Simulation summary

At the LDA level, Sc2FeRu in P4/mmm (remark: doubtful: the cell and its end members may not have kept one structure) shows a ΔH_mix relative to ScFe (Pm-3m) and ScRu (Pm-3m) of 7.194 meV/atom.